* CaB₄O₆F₂ in #2: r²SCAN root-mean-square displacement of Ca along one axis at 0 K 0.050 Å, root-mean-square displacement of B along one axis at 0 K 0.055 Å, root-mean-square displacement of O along one axis at 0 K 0.060 Å, root-mean-square displacement of F along one axis at 0 K 0.072 Å
* BaCu2Se2 in Pnma: r²SCAN root-mean-square displacement of Ba along one axis at 0 K 0.039 Å, root-mean-square displacement of Cu along one axis at 0 K 0.055 Å, root-mean-square displacement of Se along one axis at 0 K 0.042 Å
* InAl₂P₃ in #9: r²SCAN root-mean-square displacement of In along one axis at 0 K 0.040 Å, root-mean-square displacement of Al along one axis at 0 K 0.051 Å, root-mean-square displacement of P along one axis at 0 K 0.048 Å
* MnSnGeO₆ in #102: r²SCAN+U root-mean-square displacement of Mn along one axis at 0 K 0.033 Å, root-mean-square displacement of Sn along one axis at 0 K 0.029 Å, root-mean-square displacement of Ge along one axis at 0 K 0.032 Å, root-mean-square displacement of O along one axis at 0 K 0.051 Å
* Ba3NiNb2O9 in P-3m1: r²SCAN+U root-mean-square displacement of Ba along one axis at 0 K 0.035 Å, root-mean-square displacement of Ni along one axis at 0 K 0.040 Å, root-mean-square displacement of Nb along one axis at 0 K 0.031 Å, root-mean-square displacement of O along one axis at 0 K 0.058 Å
* Ca₂Rh₅B₄ in #69: r²SCAN root-mean-square displacement of Ca along one axis at 0 K 0.051 Å, root-mean-square displacement of Rh along one axis at 0 K 0.033 Å, root-mean-square displacement of B along one axis at 0 K 0.061 Å
* SrCaW₂O₈ in #119: r²SCAN root-mean-square displacement of Sr along one axis at 0 K 0.040 Å, root-mean-square displacement of Ca along one axis at 0 K 0.052 Å, root-mean-square displacement of W along one axis at 0 K 0.032 Å, root-mean-square displacement of O along one axis at 0 K 0.068 Å
* BaNb₇O₉ in #123: r²SCAN root-mean-square displacement of Ba along one axis at 0 K 0.037 Å, root-mean-square displacement of Nb along one axis at 0 K 0.031 Å, root-mean-square displacement of O along one axis at 0 K 0.053 Å
* Ba₃Fe₂TiO₉ in #186: r²SCAN+U root-mean-square displacement of Ba along one axis at 0 K 0.035 Å, root-mean-square displacement of Fe along one axis at 0 K 0.038 Å, root-mean-square displacement of Ti along one axis at 0 K 0.037 Å, root-mean-square displacement of O along one axis at 0 K 0.058 Å
* olivine-type LiFeAsO₄: r²SCAN+U root-mean-square displacement of Li along one axis at 0 K 0.099 Å, root-mean-square displacement of Fe along one axis at 0 K 0.043 Å, root-mean-square displacement of As along one axis at 0 K 0.036 Å, root-mean-square displacement of O along one axis at 0 K 0.059 Å
* alpha-Al₂O₃: r²SCAN root-mean-square displacement of Al along one axis at 0 K 0.041 Å, root-mean-square displacement of O along one axis at 0 K 0.047 Å
* SnGeTe₃ in #162: r²SCAN+rVV10 root-mean-square displacement of Sn along one axis at 0 K 0.045 Å, root-mean-square displacement of Ge along one axis at 0 K 0.044 Å, root-mean-square displacement of Te along one axis at 0 K 0.044 Å